{"formula": "TaLu₃O₇", "sg": "No. 63", "xc": "r²SCAN", "occupation n_5d per Lu atom": 1.1, "VBM-referenced center of mass of the occupied Lu 5d partial DOS [eV]": -2.87, "occupation n_4f per Lu atom": 14, "VBM-referenced center of mass of the occupied Lu 4f partial DOS [eV]": -2.15, "occupation n_5d per Ta atom": 2.3, "VBM-referenced center of mass of the occupied Ta 5d partial DOS [eV]": -4.37}
{"formula": "V4GeSiC2", "sg": "P-6m2", "xc": "r²SCAN", "B0 [GPa]": 208}